Computed values

crystal, space group, system, method, remark, result
reaction Al(acac)(CH3)2* → Al(acac)(CH3)* + CH3* on Al/Cu-terminated θ-CuAl2(101), -, acac: acetylacetonate, optB88-vdW//rev-vdW-DF2, this method puts whole depositions too far uphill, "energy change of the surface reaction, each species adsorbed on its own -0.45 eV"
gaseous TaCl4(OH), -, name: tetrachloro(hydroxo)tantalum, binary-encounter-Bethe (BEB) theory on G0W0 levels//ωB97X-D3(BJ), not checked against measurements, total electron impact ionisation cross-section at 100 eV 19.0 Å²; total electron impact ionisation cross-section at 200 eV 14.9 Å²; total electron impact ionisation cross-section at 500 eV 8.66 Å²; total electron impact ionisation cross-section at 1000 eV 5.23 Å²
alpha-Al2O3, R-3c, "C on Al's site next to Ge on Al's site, charge -1, spin 1/2, about C3 symmetry, nucleus: Ge with 3 O at 1.89 Å and 1 C at 1.91 Å, part of the defect and with the most spin", PBEsol on HSE06 geometries, this charge is never the stable one; the isotropic part lacks core polarization, isotropic ⁷³Ge hyperfine constant -797 MHz; b(⁷³Ge) (hyperfine tensor with A∥ = a + 2b) -18.7 MHz
monoclinic ZrO2, -, "silicon replacing zirconium neighboring titanium replacing zirconium (SiZr–TiZr), charge +1, spin 1/2, about C1 symmetry, nucleus: Ti with 6 O at 1.81 to 2.29 Å, part of the defect, 4.85 Å from the atom with the most spin", HSE06, "transition-metal guests' couplings missed their lab check; a lower, rearranged state exists", ⁴⁷Ti hyperfine matrix eigenvalue with the smallest absolute value -0.05 MHz; intermediate-magnitude principal value of the ⁴⁷Ti hyperfine tensor 0.15 MHz; largest-magnitude principal value of the ⁴⁷Ti hyperfine tensor 0.17 MHz; core contribution to A_iso(⁴⁷Ti) -0.01 MHz
the gas-phase protolysis Cu(iPr-amd) + (CH3)2NNH2 → Cu(CH3N(CH3)NH) + HiPr-amd, -, "HiPr-amd: N,N'-diisopropylacetamidine, iPr-amd: N,N'-diisopropylacetamidinate", transition-state theory with Eckart tunneling on ωB97M-V//ωB97X-D3(BJ), "this method missed its lab check on rates; in ωB97M-V at 300 °C it's limited by the products' separation, so only an upper bound; overstated, as the saddle lies below the reactants", log₁₀ of the rate coefficient in cm³ molecule⁻¹ s⁻¹ at 100 °C in the high-pressure limit -16.2; log₁₀ of the rate coefficient in cm³ molecule⁻¹ s⁻¹ at 200 °C in the high-pressure limit -14.6; log₁₀ of the rate coefficient in cm³ molecule⁻¹ s⁻¹ at 300 °C in the high-pressure limit -13.6; log₁₀ of the rate coefficient in cm³ molecule⁻¹ s⁻¹ at 400 °C in the high-pressure limit -12.8
amorphous InGaZnO_x (In/Ga/Zn molar ratio 1/3/6), -, "O atom (bonded to 1 In and 2 Ga; 2.00 Å from the defect) at interstitial H (charge +1; as a hydroxyl; nearest metals Zn at 2.3 Å, Ga at 2.5 Å, Ga at 2.6 Å, Zn at 2.7 Å and Ga at 3.1 Å)", HSE06 on r²SCAN geometries, such values missed their lab check; a learned potential made the glass, C_Q (e²qQ/h) of ¹⁷O 4.24 MHz
a-Si3N4 with 4.3 NH2/nm² and 4.3 NH/nm², -, "etch step (*N)SiF3 + HF(g) → *NH + SiF4(g) (HF breaking the last Si-N back bond, with a neighbouring group of the surface as the proton's relay; once the site has reacted with 2 HF; the site also has a dative bond to *NH2), at the Si that starts bonded to F at 1.61, F at 1.61, F at 1.63, N at 1.73 and N at 2.15 Å, whose 1.73 Å bond breaks, 1.16 nm² cell", r²SCAN+rVV10, "one patch of a glass that a learned potential made; one site of one small amorphous model; the surface is metastable, as it has a lower form", ZPE correction to E_ads (before reaction) 0.07 eV
low quartz (SiO2), -, "boron replacing silicon neighboring gallium replacing silicon (BSi–GaSi), in its lowest form at each charge", HSE06, the pair may not be bound; the supercell may bias an open shell's anisotropy; not checked against measurements, "thermodynamic transition level ε(-1/-2) relative to the valence band maximum at a hydrostatic volumetric strain of -1.5% 3.632 eV; thermodynamic transition level ε(-1/-2) relative to the valence band maximum at a hydrostatic volumetric strain of +1.5% 3.643 eV; Fermi level above EV at which the stable charge state changes between -1 and -2, with -2% biaxial strain in the (001) plane 3.653 eV; Fermi level above EV at which the stable charge state changes between -1 and -2, with +2% biaxial strain in the (001) plane 3.619 eV; thermodynamic transition level (-1/-2) relative to the valence band maximum, uniaxial stress along [100] giving -1% strain, energetically preferred orientation 3.646 eV; thermodynamic transition level (-1/-2) relative to the valence band maximum, uniaxial stress along [100] giving +1% strain, energetically preferred orientation 3.629 eV"
oxygen vacancy (V_O) close to the interface between amorphous ZrO2 and amorphous SiO2, -, 0.3 Å into the amorphous ZrO2 from interface 1, HISS, one site in one model; shallow levels aren't counted; a lower structure may be missing, stable charge state at the VBM of amorphous ZrO2 2 e; thermodynamically stable charge state for EF at the a-ZrO2 CBM 0.00 e
pristine aluminum (111) substrate, -, "surface Al atom (bonded to 6 Al, and to F of the adsorbate; 0.3 Å above the adsorbate-free surface's top heavy atom; one of 2 alike) beside the adsorbed product of the step WF6 → WF5* + F*, coverage 0.91 per nm²", PBEsol ΔSCF on r²SCAN+rVV10 geometries, "its lab check passed, but had no case like this; the product may have lower forms", Al 2p3/2 core-level binding energy relative to EF (calibrated against one experimental peak) 73.27 eV; binding energy offset of the aluminum 2p3/2 photoemission peak from the substrate's own peak 0.63 eV
acid hydrolysis of the Si–O bond in Si(OH)3-OTi(OH)3 (titanium silicate cluster model) with H3O⁺ in aqueous solution, -, "3 further explicit waters, etchant at 1 mol/L, associative path", ωB97M-V/SMD//B3LYP-D4, "this method missed its lab check; includes the metal's uptake of water; the metal may hold too few waters; forms with a further bridge, which can be much lower, were left out", electronic energy ΔE of the prereaction complex referenced to the free reactants -97.6 kJ/mol; Eel(TS1) − Eel(separated reactants) for Si–O bond formation with H transfer -42.5 kJ/mol; adduct-intermediate electronic energy measured from the reactants at infinite separation -62.9 kJ/mol; electronic energy of TS2 (Si-O bond cleavage) relative to the separated reactants -48.0 kJ/mol; electronic energy of the post-reaction complex with respect to the separated reactants -70.9 kJ/mol
HfN, Fm-3m, Ga migration by the interstitial mechanism, optB86b-vdW on r²SCAN geometries, not checked against measurements; a lower path may be missing, "migration barrier in all three dimensions 3.40 eV; solution energy at the highest saddle point, relative to bulk Ga 11.91 eV; interstitial migration energy Em along a path that never takes a substitutional site 0.59 eV"